[r2SCAN meta-GGA] wurtzite aluminium nitride, defect pair of an oxygen atom occupying a nitrogen lattice site and a vacant aluminum site (ON–VAl), q = -2: average net Bader charge of 3 aluminum atoms at a distance of 2.3 Å from the defect centre = 2.42 e, average net Bader charge of 2 nitrogen atoms at a distance of 2.7 Å from the defect centre = -2.32 e, atoms-in-molecules (AIM) charge of one nitrogen atom 2.8 Å from the defect's center = -2.34 e, atoms-in-molecules (AIM) charge of one nitrogen atom 3.2 Å from the defect's center = -2.40 e, average net Bader charge of 2 aluminum atoms at a distance of 3.2 Å from the defect centre = 2.39 e, average net Bader charge of 2 aluminum atoms at a distance of 3.3 Å from the defect centre = 2.40 e
[r²SCAN on rescaled PBEsol geometries] Co (cobalt metal) (P63/mmc), cleavage along a (0001) plane decorated with H interstitials, 6.37 H atoms/nm² (1 per 3 primitive surface cells), charge-neutral supercell, cleaved between atomic layers 1.98 Å apart: E_seg per H atom (bulk → relaxed cleavage surface, negative values weaken cohesion) = -0.73 eV, relative change in relaxed work of separation with respect to the pure crystal = -16.8 %
[optB88-vdW//rev-vdW-DF2] diboron trioxide-I (remark: not checked against measurements; has imaginary modes): E_form (from α-boron and O₂ gas) = -2.56 eV per atom
[rev-vdW-DF2] Mo(CO)₃* dissociation into Mo(CO)₂* and CO* on Mo(110) (remark: this method missed its lab check): E_a from the adsorbed reactant = 0.42 eV
[r²SCAN ΔSCF on r²SCAN+rVV10 geometries] gaseous N-methylmethanimine (MeNCH2), C atom (bonded to 3 H and N), in the isolated-molecule limit: binding energy E_b of the carbon 1s level with respect to the vacuum level on a scale anchored to one measured peak = 291.60 eV, ΔE_B(C 1s) relative to C bound to 4 H in CH4(g) = 0.76 eV, initial-state component of the C 1s binding energy shift with respect to C coordinated by 4 H atoms in gaseous CH4 = 1.18 eV, final-state contribution to the C 1s core-level shift relative to C bonded to 4 H in gas-phase CH4 = -0.42 eV
[r²SCAN+rVV10] (La, Ta) co-doped monoclinic HfO2 (P21/c) with 6.25% La and 6.25% Ta on the cation sites, in-plane cell vectors of the polar phase's (001) plane scaled by +2% biaxial strain, own orientation of lowest energy, one special quasi-random Hf28La2Ta2O64 cell: volume per cation = 35.14 Å3, average in-plane normal stress, (σ_1 + σ_2)/2, tension positive = 0.0 GPa
[DFT (PBEsol)] single Ir adatom on 1 ML pseudomorphic Ir/Rh(111) (remark: the added element's arrangement is assumed): nearest-neighbour distance to Ir at the saddle point for the most facile hop = 2.39 Å, transition-state height above the clean surface's topmost atom, for the lowest-barrier hop = 1.91 Å, net Bader charge at the saddle point of the lowest-energy hopping path = -0.04 e, abs(m_s) of the adatom from Hirshfeld partitioning, saddle point of the lowest-barrier hop = 0.00 μB
[r2SCAN meta-GGA] CoSi (cobalt monosilicide) (P213), indium atom occupying a silicon lattice site (InSi) (remark: not checked against measurements): E_f − E_f,min for In sites, Co-rich limit bounded by zero native defect formation energy = 0.00 eV, E_f − E_f,min for In sites, Si-rich limit bounded by zero native defect formation energy = 0.00 eV, E_f − E_f,min for In sites at mid-range chemical potentials = 0.00 eV